compound	case	theory	remark	adsorption energy of both molecules together, before reaction, negative if bound [eV]	energy of the separated products relative to the separated reactants [eV]	reaction energy at the most stable site found, from separated reactants to separated products [eV]	energy of the adsorbed products relative to the separated reactants, before desorption [eV]	energy required to desorb both gaseous products [eV]
α-cristobalite SiO2(101) with 4.9 single silanols per nm²	reaction O-Mo(NtBu)2(NMe2)* + H2O + H2O → O-Mo(NtBu)2(OH)* + HNMe2 + H2O (co-reactant's ligand exchange; following O-H* + Mo(NtBu)2(NMe2)2 → O-Mo(NtBu)2(NMe2)* + HNMe2; the grafted Mo is bonded to one O of the surface), 1.63 nm² cell	r2SCAN+rVV10	not checked against measurements	-0.82	0.21	-0.04	-1.49	1.70